Simulation summary

Bi₂Au₂Ca in P2₁/m
functional: r2SCAN+rVV10
g(EF): 0.20 per eV per atom